Computed values

Within r2SCAN+rVV10, ScCp3 adsorbed on hydroxylated α-Al2O3(0001), with 15.3 bridging OH per nm² (coverage 0.73 per nm², intact) is found to have a deformation energy of the substrate of 0.03 eV, a deformation energy of the adsorbate of 0.04 eV, an adsorbate-slab interaction energy, excluding deformation energies of -0.93 eV and a nonlocal vdW term of the adsorption energy of -0.57 eV.